With MACE-MPA-0 (machine-learned potential), we obtain for Sc2ZrN3 [Immm] a lowest zone-center optical phonon frequency (negative if imaginary) of 177.3 cm-1. With PET-MAD-S 1.6 (machine-learned potential), we obtain for CdSe [R3m] (-2% axial strain in the [1-100] direction) a lowest zone-center optical phonon frequency (negative if imaginary) of 22.42 cm-1.